RaTe<sub>3</sub> (P-42<sub>1</sub>m) was studied in r²SCAN+rVV10, where its formation enthalpy equals -1.05 eV atom⁻¹.
Ta<sub>2</sub>Nb (Fmmm) was studied in r2SCAN, where its formation enthalpy equals 0.00 eV atom⁻¹.
Within r2SCAN, TeOF<sub>2</sub> (Cmcm) is found to have a formation enthalpy of -1.80 eV atom⁻¹.
Within HSE06+D3, AgHgGaTe<sub>3</sub> (Cm) is found to have a formation enthalpy of -0.25 eV atom⁻¹.